We ran optB86b-vdW on tetragonal TlGaBi$_2$ (P4/mmm) (remark: doubtful) and found that its mean Fermi velocity is 6.328 10⁵ m/s.